Formula  Symmetry  Case  Method  Result
La3Zr5N8  R-3m  -  DFT (r2SCAN)  formation energy from the elements -1.7 eV per atom
(01-11) ordered Ge$_{0.25}$Si$_{0.75}$O$_2$ surface  P3$_2$21  -  DFT (r2SCAN)  surface energy γ 1.6 J m-2
YRuSi  P4/nmm  -  DFT (r2SCAN)  volume 19 Å^3/atom
Sc$_3$Se$_2$S$_2$  C2/m  -  DFT-PBEsol  volume 20 Å^3/atom
CdBiAs  P3m1  -  r²SCAN+rVV10  crystallographic density D$_x$ 8.48 g/cc; energy above the lowest-energy combination of other phases 148 meV/atom; cohesive energy (E$_{coh}$) 2.26 eV per atom; electronic DOS g(E$_F$) 0.39 per eV per atom
BiCd$_2$AlO$_6$  P2$_1$/c  -  hybrid DFT (HSE06)  theoretical band-gap energy 2.0 eV
(0001) Pd$_2$Sb$_3$Se surface  P-3m1  slab: large  RPBE  DFT-RPBE adsorption energy E$_{ads}$ of O 1.13 eV
BiTiO3Br  C2/m  -  HSE06 (on a learned potential's structures, which DFT didn't relax again where its forces were small, with any size correction from that potential's own relaxations, and in HSE06's lattice)  lowest barrier to long-range interstitial Cu migration with the HSE06 hybrid functional 0.241 eV